Computed values

Crystal & System & Theory & Remark & Result \\
\hline
a 3-layer stack of WSi2N4 in AbBcBbA BaAcAaB AbBcBbA stacking & sites lettered from the bottom, anions in capitals & r2SCAN+rVV10 & not checked against measurements & Γ-point valence band edge referenced to the upper vacuum level -5.146 eV; fraction of the VBM state localized on layer 1 from the bottom 22 %; fraction of the VBM state localized on layer 2 from the bottom 56 %; fraction of the VBM state localized on layer 3 from the bottom 22 %; E$_{CBM}$(K) − E$_{vac}$ (top side) -2.961 eV; CBM weight on layer 1 from the bottom 7 % \\
5-layer stack of WS2 in AbA CaC AcA CaC AcA stacking & registry given bottom first, anions in caps & DFT-LDA & not checked against measurements & VBM relative to the vacuum level above -5.289 eV; CBM vs. vacuum (top surface) -4.355 eV \\
antiparallel bilayer of SnS2 on H-MoTe2 in AbA CbA stacking & site order bottom to top, uppercase = anion, coherently strained layers & DFT-LDA & not checked against measurements & VBM relative to the vacuum level above -5.446 eV; CBM vs. vacuum (top surface) -5.169 eV \\
single-layer WS$_2$ stacked on polar single-layer Al$_2$Se$_3$ with the α-In$_2$Se$_3$ structure & 2×2/√3×√3 stacking, 30° rotation, mismatch taken up by the polar layer, its dipole and fourfold-coordinated side facing WS$_2$ & rev-vdW-DF2 & not checked against measurements & VBM relative to the vacuum level above -4.671 eV; CBM vs. vacuum (top surface) -4.052 eV \\
a stack of α-In2Se3-type Ga2Se3 (fourfold side up), α-In2Se3-type Ga2Se3 (fourfold side up) and α-In2Se3-type Ga2Se3 (fourfold side down) (bottom to top) in AcBbA BaCcB CaAbC stacking & sites lettered from the bottom, anions in capitals & rev-vdW-DF2 with spin-orbit coupling & not checked against measurements; rough, as the gap is nearly or fully closed & VB maximum at 0.29 of the Γ-to-M segment (upper vacuum level set to zero) -5.497 eV; fraction of the VBM state localized on layer 1 from the bottom 100 %; fraction of the VBM state localized on layer 2 from the bottom 0.00 %; fraction of the VBM state localized on layer 3 from the bottom 0.00 %; conduction band edge at Γ with respect to the vacuum level above the slab -5.520 eV; CBM weight on layer 1 from the bottom 7 % \\
single-layer MoS$_2$ stacked on polar single-layer Al$_2$Se$_3$ with the α-In$_2$Se$_3$ structure & 2×2/√3×√3 stacking, 30° rotation, mismatch taken up by the polar layer, its dipole and fourfold-coordinated side facing MoS$_2$ & rev-vdW-DF2 & not checked against measurements & VBM relative to the vacuum level above -4.687 eV; CBM vs. vacuum (top surface) -4.409 eV \\
3-monolayer-thick MoSe$_2$ film stacked AbA/BcB/CbC from bottom to top & registry given bottom first, anions in caps & rev-vdW-DF2 with spin-orbit coupling & not checked against measurements & Γ-point valence band edge referenced to the upper vacuum level -5.269 eV; fraction of the VBM state localized on layer 1 from the bottom 18 %; fraction of the VBM state localized on layer 2 from the bottom 60 %; fraction of the VBM state localized on layer 3 from the bottom 21 %; conduction band edge at a fraction 0.56 of the path from Γ to K with respect to the vacuum level above the slab -4.279 eV; CBM weight on layer 1 from the bottom 32 % \\
single-layer NbOBr$_2$ with the NbOI$_2$-type structure & at +4% strain along the metal-oxygen chain axis with the other axis held, relaxed from a polar start & DFT (PBEsol) & not checked against measurements & VBM relative to the vacuum level above -5.617 eV; CBM vs. vacuum (top surface) -4.492 eV \\
SnS monolayer (SnS structure type) & uniaxial strain ε = -2% (armchair), other in-plane axis fixed, optimized from a polar initial guess & HSE06 on r2SCAN+rVV10 geometries & not checked against measurements & Γ-point valence band edge referenced to the upper vacuum level -5.032 eV; conduction band edge at a fraction 0.80 of the path from Γ to Y with respect to the vacuum level above the slab -2.844 eV \\
a parallel bilayer of PtSe2 in AbC AbC stacking & sites lettered from the bottom, anions in capitals & DFT-LDA & not checked against measurements; rough, as the gap is nearly or fully closed & VBM relative to the vacuum level above -4.944 eV; CBM vs. vacuum (top surface) -4.811 eV \\
a bilayer of α-In2Se3 (fourfold side up) on α-In2Se3 (fourfold side down) in AbBcA BaCcB stacking & at -1% biaxial strain, sites lettered from the bottom, anions in capitals & rev-vdW-DF2 with spin-orbit coupling & not checked against measurements; a layer's own planes slip at some shifts, so it may keep its form only by symmetry & Γ-point valence band edge referenced to the upper vacuum level -5.114 eV; fraction of the VBM state localized on layer 1 from the bottom 58 %; fraction of the VBM state localized on layer 2 from the bottom 42 %; conduction band edge at Γ with respect to the vacuum level above the slab -4.653 eV; CBM weight on layer 1 from the bottom 48 %; CBM weight on layer 2 from the bottom 52 % \\
a 5-layer stack of WSe2 in AbA BcB CbC BaB AbA stacking & sites lettered from the bottom, anions in capitals & optB86b-vdW & not checked against measurements & VBM relative to the vacuum level above -5.083 eV; CBM vs. vacuum (top surface) -4.023 eV \\
stack of MoSe2, WSe2 and WSe2 (bottom to top) in AbA BcB AbA stacking & site order bottom to top, uppercase = anion, coherently strained layers & rev-vdW-DF2 & not checked against measurements & VBM relative to the vacuum level above -5.112 eV; CBM vs. vacuum (top surface) -4.047 eV \\
an antiparallel bilayer of SnSe2 on GaSe in AbbA CbA stacking & sites lettered from the bottom, anions in capitals, strained to a common lattice & DFT-LDA & not checked against measurements & VBM relative to the vacuum level above -5.815 eV; CBM vs. vacuum (top surface) -5.364 eV \\
WSSe/MoSe$_2$ heterobilayer with AbA CaC stacking (WSSe on top, Se-W-S from bottom to top) & site order bottom to top, uppercase = anion, coherently strained layers & r2SCAN+rVV10 & not checked against measurements & Γ-point valence band edge referenced to the upper vacuum level -5.844 eV; fraction of the VBM state localized on layer 1 from the bottom 17 %; fraction of the VBM state localized on layer 2 from the bottom 83 %; conduction band edge at a fraction 0.55 of the path from Γ to K with respect to the vacuum level above the slab -4.502 eV; CBM weight on layer 1 from the bottom 83 %; CBM weight on layer 2 from the bottom 17 % \\
AbA CaC AcA configuration of a WS$_2$/MoS$_2$/WS$_2$ heterostack (bottom → top) & site order bottom to top, uppercase = anion, coherently strained layers & r2SCAN+rVV10 & not checked against measurements & Γ-point valence band edge referenced to the upper vacuum level -5.480 eV; fraction of the VBM state localized on layer 1 from the bottom 33 %; fraction of the VBM state localized on layer 2 from the bottom 48 %; fraction of the VBM state localized on layer 3 from the bottom 19 %; E$_{CBM}$(K) − E$_{vac}$ (top side) -4.363 eV; CBM weight on layer 1 from the bottom 0.00 % \\
parallel bilayer of GaSe-type AlTe on InSe in AbbA CaaC stacking & site order bottom to top, uppercase = anion, coherently strained layers & rev-vdW-DF2 with spin-orbit coupling & not checked against measurements & VB maximum position w.r.t. the vacuum above the slab (at 0.15 of the Γ→K segment) -5.318 eV; fraction of the VBM state localized on layer 1 from the bottom 30 %; fraction of the VBM state localized on layer 2 from the bottom 70 %; conduction band edge at Γ with respect to the vacuum level above the slab -4.398 eV; CBM weight on layer 1 from the bottom 83 %; CBM weight on layer 2 from the bottom 17 % \\
bilayer of WSSe (Se-W-S from the bottom) on WSSe (S-W-Se from the bottom) in AbA BaB stacking & registry given bottom first, anions in caps & r2SCAN+rVV10 & not checked against measurements & Γ-point valence band edge referenced to the upper vacuum level -5.835 eV; fraction of the VBM state localized on layer 1 from the bottom 50 %; fraction of the VBM state localized on layer 2 from the bottom 50 %; conduction band edge at a fraction 0.55 of the path from Γ to K with respect to the vacuum level above the slab -4.271 eV; CBM weight on layer 1 from the bottom 50 %; CBM weight on layer 2 from the bottom 50 % \\
single-layer GaS stacked on polar single-layer Ga$_2$S$_3$ with the α-In$_2$Se$_3$ structure & cells: 1×1 on 1×1, strained to fit: polar layer, polar-layer dipole: away from GaS, contact side: sixfold (CN = 6) & r2SCAN+rVV10 & not checked against measurements & VB maximum position w.r.t. the vacuum above the slab (at 0.25 of the Γ→K segment) -6.399 eV; fraction of the VBM state localized on layer 1 from the bottom 8 %; fraction of the VBM state localized on layer 2 from the bottom 92 %; CBM energy at the M point referenced to the top-surface vacuum level -4.944 eV; CBM weight on layer 1 from the bottom 98 %; CBM weight on layer 2 from the bottom 2 % \\
an antiparallel bilayer of ZrS2 on H-MoTe2 in AbA BaC stacking & sites lettered from the bottom, anions in capitals, strained to a common lattice & HSE06 on r2SCAN+rVV10 geometries & not checked against measurements & VBM at K relative to the vacuum level above -5.372 eV; fraction of the VBM state localized on layer 1 from the bottom 100 %; fraction of the VBM state localized on layer 2 from the bottom 0.00 %; CBM energy at the M point referenced to the top-surface vacuum level -5.217 eV; CBM weight on layer 1 from the bottom 2 %; CBM weight on layer 2 from the bottom 98 % \\
single-layer GeS with the SnS-type structure & uniaxial strain ε = +4% (armchair), other in-plane axis fixed, optimized from a polar initial guess & DFT (PBEsol) & not checked against measurements & VBM relative to the vacuum level above -4.876 eV; CBM vs. vacuum (top surface) -3.419 eV \\
an SnS-type monolayer of GeSe & at -2% strain along the armchair axis with the other axis held, relaxed from a polar start & DFT-LDA & not checked against measurements & VBM relative to the vacuum level above -4.308 eV; CBM vs. vacuum (top surface) -3.584 eV \\
single-layer SnTe with the SnS-type structure & uniaxial strain ε = +2% (armchair), other in-plane axis fixed, optimized from a polar initial guess & r2SCAN meta-GGA & not checked against measurements & VBM relative to the vacuum level above -4.387 eV; CBM vs. vacuum (top surface) -3.271 eV \\
bilayer InSe (parallel, AbbA BccB stacking) & 2 GPa out-of-plane compression, bottom-to-top site notation, anions capitalized & r2SCAN+rVV10 & not checked against measurements & VB maximum position w.r.t. the vacuum above the slab (at 0.19 of the Γ→K segment) -5.807 eV; fraction of the VBM state localized on layer 1 from the bottom 50 %; fraction of the VBM state localized on layer 2 from the bottom 50 %; conduction band edge at Γ with respect to the vacuum level above the slab -4.407 eV; CBM weight on layer 1 from the bottom 47 %; CBM weight on layer 2 from the bottom 53 % \\
CdBr$_2$ (top)/InSe (bottom) bilayer with antiparallel orientation and AbbA BaC stacking & site order bottom to top, uppercase = anion, coherently strained layers & rev-vdW-DF2 with spin-orbit coupling & not checked against measurements & VB maximum position w.r.t. the vacuum above the slab (at 0.26 of the Γ→K segment) -6.067 eV; fraction of the VBM state localized on layer 1 from the bottom 94 %; fraction of the VBM state localized on layer 2 from the bottom 6 %; conduction band edge at Γ with respect to the vacuum level above the slab -4.662 eV; CBM weight on layer 1 from the bottom 74 %; CBM weight on layer 2 from the bottom 26 % \\
5-layer stack of MoS2 in AbA CaC AbA BcB CaC stacking & registry given bottom first, anions in caps & r2SCAN+rVV10 & not checked against measurements & Γ-point valence band edge referenced to the upper vacuum level -5.604 eV; fraction of the VBM state localized on layer 1 from the bottom 2 %; fraction of the VBM state localized on layer 2 from the bottom 10 %; fraction of the VBM state localized on layer 3 from the bottom 30 %; fraction of the VBM state localized on layer 4 from the bottom 43 %; fraction of the VBM state localized on layer 5 from the bottom 16 % \\
a 5-layer stack of BN in Ab Ba Ac Cb Bc stacking & sites lettered from the bottom, anions in capitals & DFT-LDA & not checked against measurements & VBM relative to the vacuum level above -5.836 eV; CBM vs. vacuum (top surface) -1.967 eV \\
bilayer van der Waals heterostructure of ZrSe$_2$ on GaSe with parallel AbbA CaB stacking & site order bottom to top, uppercase = anion, coherently strained layers & optB86b-vdW & not checked against measurements & VBM relative to the vacuum level above -5.716 eV; CBM vs. vacuum (top surface) -5.312 eV \\
monolayer MoS2 on a polar monolayer of CuGaP2Se6 & 2×2 on 1×1 cells, the polar layer strained to fit, the polar layer's dipole towards MoS2, which lies on its side with the Cu & optB86b-vdW & not checked against measurements & VBM relative to the vacuum level above -5.655 eV; CBM vs. vacuum (top surface) -4.675 eV \\
monolayer HfS2 on a polar monolayer of CuInP2S6 & √3×√3 on 1×1 cells, rotated by 30°, the polar layer strained to fit, the polar layer's dipole away from HfS2, which lies on its side without the Cu & r2SCAN+rVV10 & not checked against measurements & valence band maximum relative to the vacuum above (at K in the supercell's folded zone) -6.672 eV; fraction of the VBM state localized on layer 1 from the bottom 99 %; fraction of the VBM state localized on layer 2 from the bottom 1 %; conduction band minimum relative to the vacuum above (at M in the supercell's folded zone) -5.120 eV; CBM weight on layer 1 from the bottom 1 %; CBM weight on layer 2 from the bottom 99 % \\
a parallel bilayer of PtS2 in AbC BcA stacking & sites lettered from the bottom, anions in capitals & rev-vdW-DF2 & not checked against measurements & VBM relative to the vacuum level above -6.135 eV; CBM vs. vacuum (top surface) -4.969 eV \\
parallel-stacked PtSe$_2$ (top)/ZrS$_2$ (bottom) bilayer in the AbC BcA configuration & site order bottom to top, uppercase = anion, coherently strained layers & HSE06 on r2SCAN+rVV10 geometries & not checked against measurements & Γ-point valence band edge referenced to the upper vacuum level -6.079 eV; fraction of the VBM state localized on layer 1 from the bottom 0.00 %; fraction of the VBM state localized on layer 2 from the bottom 100 %; CBM energy at the M point referenced to the top-surface vacuum level -5.060 eV; CBM weight on layer 1 from the bottom 99 %; CBM weight on layer 2 from the bottom 1 % \\